First-principles data

Calculations on the reaction COOH* → CO* + OH* on Ru(10-15) with optB88-vdW//rev-vdW-DF2 (remark: the same calculation in rev-vdW-DF2 missed its lab check) yield an activation barrier from the adsorbed reactant of 0.35 eV.

Calculations on CHC(C)CH* dissociation into CHCC* and CH* on Mo(111) with r2SCAN+rVV10//rev-vdW-DF2 (remark: the same calculation in rev-vdW-DF2 missed its lab check; the barrier may be too low, as DFT didn't follow the whole path) yield an activation barrier from the adsorbed reactant of 0.79 eV.

Calculations on the reaction Rh(acac)(cod)* → Rh(cyclo[CH2CH2CHCHCH2CHCHCH])(acac)* + H* on Rh(211) (acac: acetylacetonate, cod: 1,5-cyclooctadiene) with r2SCAN+rVV10//rev-vdW-DF2 (remark: the same calculation in rev-vdW-DF2 missed its lab check; the slab's lower magnetic state isn't used) yield an activation barrier from the adsorbed reactant of 0.55 eV and an energy of the transition state relative to the gas-phase reactant of -3.07 eV.